DFT results

Al2GeSe (I-42d), (110) surface, 4.1 Å film
functional: LDA
IP: 5.38 eV

(100) tetragonal SrRu₂Ge₂ surface (No. 139), slab thickness = 4.3 Å
functional: TASK
work function Φ: 3.52 eV